α-cristobalite SiO2(101) surface with 4.9 single silanol groups per nm², band of the O-H stretch of hydrogen-bonded OH bonded to Hf and Si (one mode per cell) at the reacting site before the step O-HfCl3* + NH3 → O-HfCl2(NH2)* + HCl (earlier: HfCl4 binds at O-H and loses Cl as HCl), supercell cross-section 1.6 nm²
functional: r2SCAN+rVV10
remark: not checked against measurements
infrared band strength per cell for out-of-plane polarisation: 0.4 km/mol

MoSi2 in I4/mmm, interstitial Cl, another low site, Cl takes a site of Si and pushes that atom out, Cl next to 5 Mo and 5 Si, host Si displaced off the lattice sites, 0.22 Å from the nearest ideal Si site
functional: DFT (r2SCAN)
remark: not checked against measurements
energy relative to the most stable r2SCAN site (Cl with 2 Mo and 6 Si neighbors) excluding zero-point energy: 0.07 eV

ZrSiO4 in the amorphous state, reaction Si-O + NH3 → Si-NH2 + H-O of one molecule with one Si-O bond, for cleavage of one 1.68 Å bond chosen for its low final-state energy, with attack on Si bound to 4 O and the leaving O bridging 1 Si and 2 Zr at 101° and 129° to the cleaved bond
functional: r2SCAN+rVV10
remark: barely checked against measurements; a learned potential made the glass; other bonds change too; probably about 0.2 eV too low, to judge by coupled cluster on molecules; the search is unsure in glasses with a metal; includes the molecule's move from another atom, where it may react more easily
activation energy relative to the molecule's lowest-energy state next to the bond: 2.62 eV

GaN(0001) with 5.7 × 10¹⁴ HF/cm² adsorbed on an initial termination of 75% Ga–NH2 and 25% Ga–NH3, 1.05 nm^2 surface supercell
functional: r2SCAN+rVV10
remark: from a provisional projection; the polar slab has an unscreened field
mean ICOHP per F–Ga bond, added F with 1 Ga neighbours: -6.36 eV
ICOBI bond index of the F–Ga bonds, averaged over added F with Ga coordination number 1: 0.56

Al3O3N in the amorphous state, reaction Al-O + NH3 → Al-NH2 + H-O of one molecule with one Al-O bond, at one 1.78 Å bond picked for a low transition state and for a low product, with the attacked Al bonded to 4 O and 1 N, and the leaving O to 3 Al at angles of 131° and 134° to the bond
functional: rev-vdW-DF2 on r2SCAN+rVV10 geometries
remark: barely checked against measurements; a learned potential made the glass; other bonds change too; probably about 0.2 eV too low, to judge by coupled cluster on molecules; the search is unsure in glasses with a metal; includes the molecule's move from another atom, where it may react more easily; the attacked bond doesn't fully break
activation energy relative to the molecule's lowest-energy state next to the bond: 0.77 eV

O vacancy with 2 F atoms added near the interface between Al2O3 and Ge(001), 0.4 Å deep in a-Al2O3 from interface 1 (top (001) surface of Ge)
functional: DFT (r2SCAN)
remark: one site in one model; not checked against measurements
binding energy (positive if bound) relative to 2 separate atoms of interstitial F 5.1 Å into the amorphous Al2O3 (Fermi level at the VBM of Ge): 1.69 eV
binding energy (positive if bound) relative to 2 separate atoms of interstitial F 5.1 Å into the amorphous Al2O3 (Fermi level at mid-gap of Ge): 1.43 eV
binding energy (positive if bound) relative to 2 separate atoms of interstitial F 5.1 Å into the amorphous Al2O3 (Fermi level at the CBM of Ge): 1.16 eV

gas-phase oxidative addition of H2O to Ru(CH2CHCH2)2 to form RuH(CH2CHCH2)2(OH)
functional: r2SCAN-D4//ωB97X-D3(BJ)
remark: the same calculation in ωB97M-V missed its lab check on activation energies
298 K activation enthalpy for the singlet channel measured from the separated-reactant asymptote: 7.0 kJ mol⁻¹

reaction H2* → 2 H* on Al-terminated RuAl(100) precovered with 7.4 CH3 per nm², cell cross-section 1.07 nm^2
functional: r2SCAN+rVV10//rev-vdW-DF2
remark: the same calculation in rev-vdW-DF2 missed its lab check on clean surfaces' barriers; a stray imaginary mode, so a lower structure may lie near
activation energy from the adsorbed reactant: 0.92 eV

wurtzite-type Al0.75Sc0.25N containing 2.08 at.% substitutional phosphorus on an anion basis, stress-free, one Al36Sc12PN47 SQS, homogeneous ferroelectric reversal along the path through the layered-hexagonal nonpolar reference
functional: HSE06 on r2SCAN+rVV10 geometries
calculated band-gap energy (at the transition state): 2.68 eV

Ge-Ce co-doped m-Hf0.5Zr0.5O2 (P21/c), 6.25 cat% Ge and 6.25 cat% Ce, fully relaxed Hf14Zr14Ge2Ce2O64 supercell, one special quasi-random structure
functional: DFT (LDA)
remark: not checked against measurements
shortest cell edge in the pseudocubic setting: 5.083 Å
median of the three pseudocubic lattice parameters: 5.117 Å
longest cell edge in the pseudocubic setting: 5.301 Å

TiSi2 in Cmcm, interstitial Co
functional: PBEsol on r2SCAN geometries
remark: not checked against measurements
Co defect formation energy (reference: elemental bulk Co): -0.37 eV

aqueous-phase hydrolytic Si–Br bond scission facilitated by H3PO4 in the Si(SiH3)3–Br cluster representing a halogen-etched Si surface, 3 additional explicit H₂O, etchant at 1 mol L⁻¹, associative reaction path
functional: ωB97M-V/C-PCM//B3LYP-D4
remark: this method missed its lab check; another of the molecules may react from a side branch more easily; rough, as its top isn't a saddle
ΔG‡ at 25 °C (maximum rise in G from the reactants or any prior minimum): 34.8 kJ mol⁻¹
decadic logarithm of the Eyring–Polanyi rate per bond in s⁻¹ at 25 °C with etchant at 1 mol dm⁻³: 6.7

W in Pm-3n, V migration by the vacancy mechanism, on W's site, paired with a vacancy of W
functional: DFT (r2SCAN)
remark: not checked against measurements
energy barrier for migration parallel to [100]: 2.86 eV
E_m (3D), upper bound: 3.00 eV
maximum saddle-point energy of the dopant-moving jumps, with the lowest dopant–vacancy pair as zero: 2.49 eV
solute–vacancy binding energy (positive = attractive): -0.05 eV

pristine monoclinic HfO2(001), N atom (bonded to N and O) of intact adsorbed N2O, at a coverage of 0.95/nm²
functional: r2SCAN ΔSCF on r2SCAN+rVV10 geometries
remark: its lab check passed, but had no case like this; the surface is metastable, as it has a lower form; less sure, as electrons probably drifted into a level that the hole pulls down
N 1s BE (vs. E_vac of the adsorbate-free surface, one-point calibration to experiment): 407.08 eV

the transition state of the gas-phase abstraction Rh(EtCp)(CO)2 + OH → Rh(cyclo[C(CH2CH2)CHCHCHCH])(CO)2 + H2O, doublet path
functional: ωB97X-D3(BJ)
length of the C-H bond being cleaved: 1.22 Å
bond order (Mayer) of the C–H bond undergoing cleavage: 0.67
length of the developing oxygen–hydrogen bond: 1.30 Å
Mayer bond index for the forming O-H bond: 0.40

cod* -> cyclo[CCH2CH2CHCHCH2CH2CH]* + H* on iridium (100), cod: 1,5-cyclooctadiene
functional: r2SCAN+rVV10//rev-vdW-DF2
remark: not checked against measurements
energy change of the surface reaction, each species adsorbed on its own: -0.43 eV

gaseous Sb(SiH3)2, name: bis(silyl)antimony
functional: binary-encounter-Bethe (BEB) theory on Hartree-Fock orbitals with an ωB97M-V threshold
remark: this method missed its lab check
total electron ionization (EI) cross-section maximum: 14.0 Å²

a-SiC:H with 42 at.% H (modeled as Si40C44H60), reaction Si-C + HCl → Si-Cl + H-C of one molecule with one Si-C bond, product state of a bond of 1.95 Å taken as typical, attacked Si having 1 H and 3 C neighbours, leaving C having 4 Si neighbours at 108°, 109° and 110° from the bond
functional: r2SCAN+rVV10
remark: the glass is a bond-switching model
partial charge of the attacked silicon from Bader analysis: 2.76 e
Bader charge q(C) of the leaving atom: -2.05 e
Bader charge of the chlorine from the molecule: -0.77 e
Bader charge on the transferred H atom: 0.06 e

SiO2 on Si0.75Ge0.25(001) pseudomorphic to Si, Si atom (bonded to 3 Si at 2.32 to 2.36 Å and 1 Ge at 2.39 Å; 3.8 Å from the defect's centre; 7.8 Å into the Si0.75Ge0.25 from the interface) at a Ge vacancy (charge -1; spin moment 1 μB; 7.7 Å into the Si0.75Ge0.25 from the interface) in a stack
functional: PBEsol ΔSCF on HSE06 geometries
remark: atoms' shifts narrowly missed their lab check; one small model of the interface; the alloy is an ordered stand-in; the frozen core made Si's shifts 12% too large in test molecules
initial-state part of ΔE_B(Si 2p) w.r.t. the mean E_B of interior sites in Si0.75Ge0.25 with the defect absent: -0.50 eV
screening contribution to the Si 2p core-level shift, referenced to the average inside the Si0.75Ge0.25 without the defect: -0.01 eV

free-standing 2H-MoS2 monolayer with Pb at the Mo site
functional: hybrid DFT (HSE06)
remark: the same atoms are lower as another defect; not checked against measurements
E_form (neutral, vs. fcc Pb and bcc Mo): 7.33 eV

PtSSe stacked AbC BaC on a SnS2 layer, its Se side down and S side up (Se-Pt-S), anion positions in capital letters, lowest plane first, strained to remove the lattice mismatch
functional: r2SCAN+rVV10
remark: not checked against measurements
E_tot − E_tot(AbC AcB stacking): 11.02 meV per unit cell
interlayer distance between facing atomic planes: 3.153 Å
potential step (top vacuum minus bottom vacuum): -855.8 mV
interlayer shear mode of rigid layers: 14.8 cm⁻¹
interlayer breathing mode frequency in the rigid-layer approximation: 27.0 cm⁻¹
electron transfer from the bottom layer to the top layer: 2.83 ×10¹² cm⁻²

theta-aluminium oxide, complex formed by F on the O site and F on the O site, lowest-energy configuration for each charge state
functional: DD-r2SCAN
remark: the pair may not be bound; not checked against measurements
(0/2+) defect level above the top of the valence band: 6.64 eV
d(E_T − E_V)/dp, +2/0 level: 8 meV/GPa
pressure coefficient of the (+2/0) transition level relative to the conduction band, as depth below the CBM: 37 meV/GPa

elemental silicon (Si), interstitial Ru atom, total magnetic moment 1 μB for q = +1 and 2 μB for q = 0
functional: DFT (r2SCAN)
remark: one charge would lose its carrier to a band
generalized coordinate change ΔQ, charge states +1/0: 0.56 amu^½ Å
largest shift in atomic position between the relaxed +1 and 0 charge states: 0.03 Å

gaseous MoCl5(OH), name: pentachloro(hydroxo)molybdenum
functional: binary-encounter-Bethe (BEB) theory on Hartree-Fock orbitals with an ωB97M-V threshold
remark: not checked against measurements
Maxwellian electron-impact ionization rate coefficient at T_e = 2 eV: 3e-16 m³/s

splitting of chemisorbed AlClI3 into adsorbed AlClI2 and an iodine adatom on Al-terminated NiAl(100)
functional: rev-vdW-DF2
remark: this method puts whole depositions too far uphill; an adsorbate has partly split
energy change of the surface reaction, each species adsorbed on its own: -0.12 eV

bare, unpassivated (100) TiN, O atom (bonded to C, and to Ti of the surface) of intact adsorbed COS, at a coverage of 0.86/nm²
functional: RPBE ΔSCF on r2SCAN+rVV10 geometries
remark: not checked against measurements
BE(O 1s) + Φ(adsorbate-free surface) − BE(O 1s, O bonded to C in COS gas): -6.41 eV

amorphous ternary oxide containing gallium and zinc in a mole ratio of 5 to 1, Ga atom (bonded to 6 O; 3.33 Å from the defect) at an O vacancy holding two H (charge 0; as two H on metals; the missing O was bonded to 3 Ga; nearest metals Ga at 1.7 Å, Ga at 1.9 Å, Ga at 2.0 Å, Ga at 3.2 Å and Zn at 3.2 Å)
functional: LAK on r2SCAN geometries
remark: such values missed their lab check; a learned potential made the glass; includes a lasting rearrangement of the glass
⁷¹Ga C_Q: 22.5 MHz

CH3CH2O adsorbed on Ru(0001) precovered with 2.9 tmm per nm², 1.02 nm² cell, tmm: trimethylenemethane
functional: r2SCAN+rVV10//rev-vdW-DF2
remark: the same calculation in rev-vdW-DF2 missed its lab check on clean surfaces
E_form (ref. CH4(g), H2O(g), H2(g)): 1.35 eV
change in adsorbate binding energy from the clean surface (positive = weakened, negative = strengthened): 0.63 eV

amorphous ternary oxide containing gallium and zinc in a mole ratio of 1 to 2, O atom (neighbours Ga at 1.83 Å (which has 4 O), Zn at 1.93 Å (3 O), Zn at 2.05 Å (4 O); 3.37 Å from the defect) at an O vacancy with one H 2.9 Å away (charge 0; as H on metal; the missing O was bonded to 1 Ga and 3 Zn; the metals nearest to the vacant site are Zn at 1.7 Å, Zn at 1.9 Å, Ga at 3.4 Å, Zn at 3.4 Å and Ga at 3.6 Å)
functional: LAK on r2SCAN geometries
remark: a learned potential made the glass; this form is never the stable one in HSE06
spin-up minus spin-down s-electron count in the atomic PAW sphere: 0.004 electrons
atomic p spin population (PAW sphere): 0.032 electrons

gas-phase ligand-exchange reaction TiBr4 + In(CH3)3 → Ti(CH3)Br3 + In(CH3)2Br
functional: PBE0-D3(BJ)//ωB97X-D3(BJ)
remark: not checked against measurements
ΔH_rxn at 298 K: -20.8 kJ mol⁻¹

bare, unpassivated (110) GaAs, C atom (bonded to 2 F and C, and to Ga of the surface) of intact adsorbed hexafluorobutadiene, at a coverage of 0.74/nm²
functional: PBEsol ΔSCF on r2SCAN+rVV10 geometries
remark: not checked against measurements
chemical shift ΔE_b of the carbon 1s binding energy relative to carbon bonded to 2 fluorine atoms and to carbon in C4F6 vapour: -2.92 eV

rutile germanium oxide in P42/mnm, Cr on the Ge site, charge -1, spin 3/2, about D2h symmetry, nucleus: Ge with 6 O at 1.84 to 1.92 Å, 2.86 Å from the atom with the most spin, mean of 2 alike
functional: hybrid DFT (HSE06)
remark: the isotropic part lacks core polarization
a_iso(⁷³Ge): -6.56 MHz
⁷³Ge anisotropic hf coupling A_aniso (A∥ = A_iso + 2A_aniso): -0.17 MHz